* NaZnTeH (R-3m): GGA-PBEsol static dielectric constant 12.0